Al3Ni (Pnma), Al-rich by 0.2 at.% by RPBE + dilute-defect thermodynamics (remark: the same calculation in r2SCAN missed its lab check on diffusion in compounds) -> effective activation energy at 300 °C of diffusion by the Al vacancy, formation plus migration (along a) 2.20 eV, effective activation energy at 300 °C of diffusion by the Al interstitial, formation plus migration (along a) 2.17 eV, effective activation energy at 300 °C of diffusion by the Ni interstitial, formation plus migration (along a) 3.30 eV